DFT results

compound	symmetry	case	theory	remark	result
wurtzite zinc oxide	-	aluminum-on-zinc substitution (AlZn), [defect] = 1×10²⁰ cm⁻³, q = +1, ignoring scattering from mobile carriers	HSE06 (partly with r²SCAN force constants) + T-matrix and Boltzmann transport	the same calculation in r2SCAN missed its lab check on dopants that give free carriers; the defect's scattering is probably a little low	mean defect scattering rate of 1.5 THz phonons 0.96 ns⁻¹; mean defect scattering rate of 2 THz phonons 2.6 ns⁻¹; mean defect scattering rate of 3 THz phonons 14 ns⁻¹; mean defect scattering rate of 4 THz phonons 36 ns⁻¹
Al-substituted wurtzite Zn$_{0.67}$Mg$_{0.33}$O (cation-site fraction 12.5%) with compensating cation vacancies (cation-site fraction 6.25%)	-	fully relaxed, single Zn$_{23}$Mg$_{16}$Al$_{6}$O$_{48}$ SQS	r²SCAN	not checked against measurements	cell parameter a 3.230 angstrom; lattice constant c 5.104 angstrom
4H-SiC	P63mc	Ag on Si's site, on the hexagonal site of Si, net spin 2 μB at charge +1 and 3 μB at charge 0	r²SCAN	such barriers missed their lab check, and real ones can be far lower	classical barrier for hole capture at charge state 0 (configuration-coordinate diagram) 0.00 eV; Marcus-theory energy barrier to hole capture, initial charge 0 0.00 eV
dinickel silicide (Ni$_{2}$Si)	Pnma	isolated [001] nanowire with a diameter of 0.64 nm, made, 21-atom Ni$_{14}$Si$_{7}$ repeat unit, axial transport at 300 K	PBEsol on rescaled r²SCAN geometries	not checked against measurements; very sensitive to the Fermi level	ballistic-limit conductance (chemical potential shift Δμ = -0.2 eV) 3.50 G₀; ballistic-limit conductance (chemical potential shift Δμ = -0.1 eV) 2.78 G₀; ballistic-limit conductance (chemical potential shift Δμ = +0.1 eV) 3.46 G₀; ballistic-limit conductance (chemical potential shift Δμ = +0.2 eV) 2.71 G₀
amorphous indium gallium zinc oxide with an atomic ratio of In:Ga:Zn = 2:1:1	-	O atom (bonded to 2 In and 1 Ga; 2.67 Å from the defect) at interstitial H (charge +1; as a hydroxyl; nearest metals In at 2.5 Å, Ga at 2.7 Å, In at 2.7 Å, In at 2.8 Å and In at 3.1 Å)	r²SCAN	not checked against measurements; a learned potential made the glass; without the cell's charged background, about 0.2 eV higher per unit of positive charge; with the core hole its sign may differ	initial-state contribution to the O 1s binding energy shift from the average over O atoms in the defect-free film -0.25 eV; O 1s binding energy shift without final-state effects, relative to the same atom in the absence of the defect 0.04 eV
amorphous phase of InGaZnO$_{4}$ (270 K/ps quench)	-	O atom (bonded to 1 In and 3 Zn; to 1 In and 2 Zn without the defect; 2.36 Å from the defect) at an O vacancy (charge +2; the missing O was bonded to 3 In and 1 Zn; nearest metals In at 1.8 Å, Zn at 2.2 Å, In at 2.4 Å, In at 2.6 Å and Zn at 3.3 Å)	r²SCAN	not checked against measurements; a learned potential made the glass; includes a lasting rearrangement of the glass; without the cell's charged background, about 0.2 eV higher per unit of positive charge; with the core hole its sign may differ	initial-state contribution to the O 1s binding energy shift from the average over O atoms in the defect-free film -0.13 eV; O 1s binding energy shift without final-state effects, relative to the same atom in the absence of the defect 0.52 eV
the gas-phase dissociation LaMeCl2 → LaMeCl + Cl	-	-	B2GP-PLYP-D3(BJ)//ωB97X-D3(BJ)	not checked against measurements	ΔE$_{diss}$(0 K) 5.24 eV
an O vacancy in amorphous Ga-Zn oxide (Ga:Zn = 2:1)	-	mean over sites	HISS	a learned potential made the glass; not checked against measurements	charge-state transition level (2+/0) under the CBM 0.82 eV; thermodynamic transition level ε(+2/0) measured downwards from the CBM, after any downhill hop in each charge state 0.68 eV; (+2/0) level depth below E$_{C}$, both charge states fixed at one site 0.89 eV
nickel monoaluminide (NiAl)	Pm$\bar{3}$m	Br at a vacancy trap on the Ni sublattice	r²SCAN	not checked against measurements; the small cell strains the interstitial, raising its energy	log₁₀(N$_{vac}$/N$_{host}$) for a trapped Br fraction of 0.5 at T = 100 °C -52.9; log₁₀(N$_{vac}$/N$_{host}$) for a trapped Br fraction of 0.5 at T = 400 °C -29.3; log₁₀(N$_{vac}$/N$_{host}$) for a trapped Br fraction of 0.5 at T = 800 °C -18.4
OH-terminated amorphous SiO$_{2}$ (4.1 OH nm⁻²)	-	Cl atom (in Cl2HSi; bonded to Si; one of 2 alike) of the adsorbed product of the step O-H* + SiHCl3 → O-SiHCl2* + HCl, coverage = 0.69/nm2	HSE06 ΔSCF on r²SCAN+rVV10 geometries	its lab check passed, but had no case like this; one small patch, and a learned potential made the glass; the surface is metastable, as it has a lower form; the product may have lower forms	Cl 2p3/2 binding energy (referenced to the vacuum level of the adsorbate-free surface, calibrated to one measured line) 206.15 eV
elementary step SiH(CH$_{3}$)$_{2}$* + * → SiHCH$_{3}$* + CH$_{3}$* on Ru(0001)	-	-	harmonic transition-state theory on rev-vdW-DF2	this method missed its lab check on barriers; a bond is so stretched that an adsorbate may be little more than its pieces	log10 of the reverse rate constant in s⁻¹ at 300 °C, per site at unit coverages 4.5
pristine copper (111) substrate	-	C atom (bonded to 3 H and S) of intact adsorbed MeSH, coverage = 1.14/nm2	r²SCAN ΔSCF on r²SCAN+rVV10 geometries	its lab check passed, but had no case like this	C 1s binding energy (referenced to the Fermi level, calibrated to one measured line) 285.37 eV
gaseous Nb(OMe)2	-	name: dimethoxoniobium	ωB97M-V without VV10//ωB97X-D3(BJ)	-	dipole moment μ 0.02 D
model native oxide of Cu: Cu$_{2}$O(100), bridging OH coverage 5.6 per nm²	-	tetraisopropoxohafnium adsorbed, slab cell with a surface area of 1.43 nm²	rev-vdW-DF2//r²SCAN+rVV10	not checked against measurements; crowded by its periodic images; includes a rearrangement of the surface	molecular adsorption energy (negative if bound) -1.35 eV
C49 hafnium disilicide	Cmcm	-	rev-vdW-DF2	-	highest phonon wavenumber, LO-TO splitting not included 432 1/cm; ZPE 0.044 eV/atom; molar vibrational entropy at 298 K (per mole of formula units) 77.1 J/(mol K)
scission of surface-bound Ti(NH)Cl$_{3}$ into surface-bound TiCl$_{3}$ and NH on the N/Ti termination of TiN(100)	-	-	harmonic transition-state theory on r²SCAN+rVV10//rev-vdW-DF2	the same calculation in rev-vdW-DF2 missed its lab check on barriers	log₁₀ of the forward rate constant k$_{f}$ (s⁻¹) at 200 °C -15.2; log₁₀ of the forward rate constant k$_{f}$ (s⁻¹) at 300 °C -10.3; log₁₀ of the forward rate constant k$_{f}$ (s⁻¹) at 400 °C -6.8; log10 of the reverse rate constant in s⁻¹ at 300 °C, per site at unit coverages 6.0
the gas-phase dissociative ionization e⁻ + ZrMe → Zr⁺ + CH3 + 2 e⁻	-	-	PBE0-D3(BJ)//ωB97X-D3(BJ)	not checked against measurements; a ground state's spin is unsure; an atom's spin-orbit lowering may be too small	thermodynamic threshold energy at 0 K 9.07 eV
gaseous V(SiH3)Cl3	-	name: trichloro(silyl)vanadium	binary-encounter-Bethe (BEB) theory on Hartree-Fock orbitals with an ωB97M-V threshold	not checked against measurements; Hartree-Fock's electronic state may differ from DFT's	maximum total electron-impact ionization cross section 15.8 Å²; electron ionization (EI) cross-section peak energy 72 eV
rearranged m-HfO$_{2}$(001) slab with HCl adsorbed on the bare surface at an areal density of 8.5 nm⁻²	-	A = 1.05 nm² per surface cell	r²SCAN+rVV10	a rebuilt layer, which a real surface needn't reach	HOMO level of the slab's upper half relative to vacuum -8.26 eV; LUMO level of the upper half of the slab relative to vacuum -4.31 eV
cubic aluminum antimonide	-	ruthenium-on-aluminum substitution (RuAl)	G₀W₀@r²SCAN + r²SCAN+rVV10 relaxation energies	spin-orbit coupling matters here, and is left out; less sure for a partly filled d or f shell; not converged with the cell's size; not checked against measurements	charge-state transition level (+/0) referenced to the VBM 0.78 eV
amorphous In-Ga-Zn oxide (In:Ga:Zn = 1:1:4)	-	Zn atom (bonded to 4 O and 1 H; to 4 O without the defect; 1.70 Å from the defect) at an O vacancy holding one H (charge -1; as H on metal; the missing O was bonded to 4 Zn; nearest metals Zn at 1.5 Å, Zn at 1.7 Å, In at 2.1 Å, Zn at 2.7 Å and Zn at 3.3 Å)	r²SCAN	such values missed their lab check; a learned potential made the glass; it may ionize in a larger cell; metals trap two of the electrons, and in HSE06 such forms are almost never as stable as charge +1	nuclear quadrupole coupling constant C_Q of ⁶⁷Zn 8.4 MHz; electric-field-gradient (EFG) asymmetry η 0.66
wet-etch step in which HCl in water breaks the Si-Ge bond of the SiGe cluster model Si(GeH$_{3}$)(OH)$_{2}$-GeH$_{3}$	-	with 3 extra waters treated explicitly, 1 mol L⁻¹ preassembled etchant, direct pathway involving no adduct	LC-ωPBE-D3(BJ)/SMD//B3LYP-D4	this method missed its lab check; the change with temperature is unreliable; ωB97M-V's barriers for Ge and SiGe are far above those from measured etch rates	log10 of the Eyring rate constant per bond (s⁻¹) at 80 °C and 1 M preassociated etchant -4.9
SiClF$_{2}$(ads) on Si-terminated TiSi$_{2}$(111), C54 phase	-	-	rev-vdW-DF2	-	minimum adsorbate–surface Si–Ti distance 2.62 angstrom; shortest bond from adsorbate Si to surface Si 2.90 angstrom; longest fluorine-silicon bond length in the adsorbate 1.63 angstrom; Si–Cl bond distance in the adsorbate 2.12 angstrom
cobalt disilicide (CoSi$_{2}$)	Fm$\bar{3}$m	substrate-free layer, 1.13 nm thick, parallel to the (110) plane, 6-atomic-layer slab, ordered O adsorption on the top side at a coverage of 5 × 10¹⁴ atoms/cm²	RPBE on rescaled r²SCAN geometries	-	Fermi-level DOS normalized per conductor atom 0.491 states/(eV atom)
Pca2_1 Hf$_{0.5}$Zr$_{0.5}$O$_{2}$:Nb with 12.5% Nb and 3.12% charge-compensating vacancies, both on the cation sublattice	-	zero external stress, single Zr$_{14}$Hf$_{13}$Nb$_{4}$O$_{64}$ SQS cell, concerted ferroelectric switching via tetragonal geometry	LDA	the same calculation in r2SCAN+rVV10 missed its lab check; the tetragonal structure is no minimum here, so the path may pass by others; real films switch at far lower fields	theoretical intrinsic coercivity from the steepest slope of the polarization-reversal path, forward 14.1 MV/cm; backward intrinsic coercive field (maximum-slope estimate from the switching path) 11.4 MV/cm
silicon (100) surface, 2×1 dimer reconstruction, with one chlorine atom on each dimer atom	-	reaction Cl* + Si2H6 → H* + SiH2(SiH3)Cl, at a gas pressure of 10 Pa, in a 1.18 nm² simulation cell	transition-state theory on r²SCAN+rVV10	this method missed its lab check on sticking probabilities; a lower, reacted state exists	log10 of the net rate per site in s⁻¹ at 150 °C, ignoring competing reactions -16.3; log10 of the net rate per site in s⁻¹ at 250 °C, ignoring competing reactions -13.1; log10 of the net rate per site in s⁻¹ at 350 °C, ignoring competing reactions -10.9; log10 of the net rate per site in s⁻¹ at 450 °C, ignoring competing reactions -9.2
single Sn atom on Se-deficient freestanding monolayer 1T-HfSe$_{2}$, one Se atom removed from the top surface	-	transition-state structure for through-plane migration across the sheet	r²SCAN+rVV10	the spin state depends on the k-mesh	local magnetic moment on the Sn atom from Hirshfeld partitioning 0.00 μB; total magnetic moment 0 μB
amorphous-phase HfSiO$_{4}$	-	one H2 molecule	transition-state theory on r²SCAN on r²SCAN+rVV10 geometries	not checked against measurements; a learned potential made the glass; uncertain by an order of magnitude or more; a real film may be far more permeable; in some cells the top is approximate, as no saddle converged	log10 of the permeability coefficient in mol/(m·s·Pa) at infinite dilution and 25 °C, median over 5 simulation cells -26.4; log10 of the permeability coefficient in mol/(m·s·Pa) at infinite dilution and 200 °C, median over 5 simulation cells -21.6; log10 of the permeability coefficient in mol/(m·s·Pa) at infinite dilution and 400 °C, median over 5 simulation cells -19.1; log10 of the permeability coefficient in mol/(m·s·Pa) at infinite dilution and 900 °C, median over 5 simulation cells -16.6
gas-phase reaction SiEt(OMe)3 → Si(OMe)3 + Et	-	-	r²SCAN-D4//PBE0-D3(BJ)	-	ΔH$_{diss}$(298 K) of the bond 352.1 kJ mol⁻¹
the reaction Al(acac)I* → Al(acac)* + I* on Al/Sc-terminated Al3Sc(111)	-	acac: acetylacetonate	rev-vdW-DF2	-	length of the breaking Al-I bond in the transition state 3.14 angstrom; modulus of the imaginary harmonic frequency of the transition structure on a rigid slab 19 1/cm; Bader charge on the adsorbate in the transition state (net) -0.73 e; ΔE$_{ZPE}$‡ for the forward reaction 0.02 eV
elementary step MoO$_{2}$(C$_{2}$H$_{5}$)F* + * → MoO$_{2}$F* + C$_{2}$H$_{5}$* on Mo(110)	-	-	harmonic transition-state theory on rev-vdW-DF2	this method missed its lab check on barriers	log₁₀ of the forward rate constant k$_{f}$ (s⁻¹) at 200 °C 8.7; log₁₀ of the forward rate constant k$_{f}$ (s⁻¹) at 300 °C 9.4; log₁₀ of the forward rate constant k$_{f}$ (s⁻¹) at 400 °C 9.8; log10 of the reverse rate constant in s⁻¹ at 300 °C, per site at unit coverages 4.6
the gas-phase dissociation GaH2Br → GaH2 + Br	-	-	PBE0-D3(BJ)//ωB97X-D3(BJ)	not checked against measurements	ΔE$_{diss}$(0 K) 3.95 eV